When monoclinic GeSi2O6 (C2) is calculated with r²SCAN, the shear modulus is 38 GPa and the Young's modulus is 88 GPa. When monoclinic lithium hexafluorozirconate (C2/c) is calculated with r²SCAN, the shear modulus is 39 GPa and the Young's modulus is 100 GPa. When MgNiF6 (R-3) is calculated with r²SCAN+U, the shear modulus is 40 GPa and the Young's modulus is 92 GPa. We ran r²SCAN on BiTaO4 (Pnna) and found that its shear modulus is 49 GPa and its Young's modulus is 126 GPa. When monoclinic Au2ZnO4 (P21/c) is calculated with r²SCAN, the shear modulus is 46 GPa and the Young's modulus is 122 GPa. We ran r²SCAN on cubic Zr3NaN4 (Pm-3m) and found that its shear modulus is 170.7 GPa and its Young's modulus is 411 GPa. We ran r²SCAN on ThCoB4 (Cmmm) and found that its shear modulus is 154.7 GPa and its Young's modulus is 370 GPa. When double perovskite barium zinc tungstate is calculated with r²SCAN, the shear modulus is 62 GPa and the Young's modulus is 162 GPa.